DFT-r2SCAN run on ScZn2Al (space group Ama2) finished: mean Bader basin volume (Sc) = 11.5 Å³, mean Bader basin volume (Zn) = 18.2 Å³, mean Bader basin volume (Al) = 17.6 Å³